DFT results

Crystal	Space group	System	Functional	Remark	Result
Pu4O4ICl3	I4mm	-	GGA-PBEsol	-	largest spin moment on one atom 4.302 μB
La2Rh3CuAl4	P-4m2	Mn substituting for Rh (4-fold site), 1 in 12	GGA-PBEsol	-	density of states within about 0.4 eV of the Fermi level 0.740 states/eV per atom; spin polarisation near the Fermi level -0.50 %; net spin moment of the cell 2.919 μB; largest spin moment on one atom 3.035 μB
(110) Hf5Co4Zn surface	P4/mmm	6.7 Å film	HISS	doubtful	work function 4.09 eV
GeSi2	P2_1/m	neutral Si vacancy (VSi) (site 3 of 4), 48-atom cell	GGA-PBEsol	-	mean outward shift of the defect site's first shell of neighbours -0.515 Å; largest shift of a host atom 1.194 Å
YCu3Al2	P6/mmm	neutral Al-on-Cu antisite, 54-atom cell, from the pure elements	PET-OMat-S (machine-learned potential)	-	formation energy -0.18 eV
SnS2 (tin disulfide)	I4_1/amd	Sn-site Lu (LuSn), 1 in 8	DD-RSH-CAM	doubtful	net spin moment of the cell 0.000 μB; largest spin moment on one atom 0.000 μB
BaSr3Sb2O	I4mm	(100) surface, 9.9 Å film	HISS	-	calculated smallest direct gap 0.730 eV
ordered HfS0.5Te1.5	C2/m	neutral Hf vacancy (VHf) (8-fold site), 36-atom cell	rVV10	-	density of states within about 0.4 eV of the Fermi level 0.325 states/eV per atom
ordered Ge0.3125Si0.6875	P3m1	-	HISS+SOC	-	calculated widest gap near the Fermi level 1.010 eV; calculated gap between filled and empty levels 1.010 eV
(100) Ti2Ta2Zn surface	Fmmm	5.2 Å film	r²SCAN+SOC	-	calculated band gap 0.00 eV
MnFeGe	P31m	-	LDA	-	density of states within about 0.4 eV of the Fermi level 0.916 states/eV per atom; spin polarisation near the Fermi level -10.44 %; largest spin moment on one atom 2.852 μB
CoAg2Cu	Pmm2	-	HSEsol	doubtful: the run may have ended in a false, metastable or unconverged electronic or spin state	largest spin moment on one atom 2.403 μB
(11-20) InB2P2As surface	P3m1	7.0 Å film	HISS	doubtful: this k-mesh is coarse for a metal	electron affinity 4.22 eV
Ba2IrAuGe	P4/nmm	-	LDA	doubtful: it includes the strain energy of another functional's geometry	formation energy -0.54 eV/atom
rock-salt yttrium nitride	Fm-3m	Y-site Ce (CeY), 1 in 16	TM	doubtful	net spin moment of the cell 0.279 μB; largest spin moment on one atom 0.073 μB
Hf2WSi2	P4/mbm	(101) surface, 13.0 Å film	r²SCAN	-	work function 3.81 eV
Sr2MnO3F	P4/nmm	Sr-site K (KSr) (next to 5 F and 4 O), 12.5% K	r²SCAN	not the ground state	density of states within about 0.4 eV of the Fermi level 0.155 states/eV per atom; spin polarisation near the Fermi level 99.98 %; net spin moment of the cell 15 μB; largest spin moment on one atom 3.421 μB
HfFe5	F-43m	neutral Hf vacancy (VHf), 24-atom cell, Fe-rich	r²SCAN+rVV10	doubtful: it includes the strain energy of another functional's geometry	formation energy 4.86 eV
Rh2Pd13	P-1	(001) surface, 7.6 Å film	r²SCAN	-	density of states within about 0.2 eV of the Fermi level 1.171 states/eV per atom; spin polarisation near the Fermi level -52.68 %
La2Ir4GaSi3	C222	Ca substituting for La, 1 in 6	HSE06	-	substitution energy 0.83 eV
(100) Fe3Pt4Ni2 surface	C2/m	3.9 Å film	HSE06	doubtful: the result may have an error that comes from the set-up or the analysis	largest spin moment on one atom 3.581 μB
TlCrOsO6	P312	-	GGA-PBEsol	-	net magnetic moment 0.33 μB/atom
Al4Si	I4/m	(101) surface, 13.5 Å film	HSE06	-	calculated band gap 0.00 eV
CuIn2S2Se2	C2	-	GGA-PBEsol	-	density of states within about 0.4 eV of the Fermi level 0.605 states/eV per atom
(001) Mg2YGa4 surface	C2/c	14.4 Å film	HSE06	-	density of states within about 0.2 eV of the Fermi level 0.338 states/eV per atom
(100) BaAgVTe3 surface	P2_1/m	7.8 Å film	HSE06	-	net magnetic moment 0.33 μB/atom
Sc2Se	-	(100) film, about 7 Å thick	r²SCAN	-	calculated band gap 0.00 eV
(110) Ga2V2O7 surface	C2/m	4.9 Å film	r²SCAN	-	largest spin moment on one atom 0.826 μB
(110) LaAgInGa surface	F-43m	12.6 Å film	r²SCAN	-	surface energy 0.70 J/m2
Mg3Pd2AuGa3	P-62m	Mg-site Mn (MnMg), 1 in 9	GGA-PBEsol	-	density of states within about 0.4 eV of the Fermi level 0.340 states/eV per atom; spin polarisation near the Fermi level -3.92 %; net spin moment of the cell 4.064 μB; largest spin moment on one atom 3.823 μB
Mn3Al9Si	P63/mmc	Ag substituting for Mn, 1 in 6	PBEsol+DMFT	-	largest lasting moment of a d shell in the paramagnet 0.878 μB; largest instantaneous moment of a d shell 2.081 μB
Ti4SiCN	Cmc21	-	HSEsol	-	density of states within about 0.4 eV of the Fermi level 0.313 states/eV per atom; energy of mixing from Ti4SiN2 and Ti4SiC2 in the Cmcm structure -16.47 meV/atom